H_i in the interface region of Al₂O₃ on In-terminated InAs(001), 4.5 Å into the amorphous Al2O3 from interface 2, the lower cation-terminated (001) face of InAs against Al2O3, bonded to 1 O at charge +1, bonded to 2 Al at charge -1 | TASK (remark: one site in one model; shallow levels aren't counted; includes a wider rearrangement of the stack) | q (E_VBM ≤ EF ≤ E_CBM, InAs): 1 e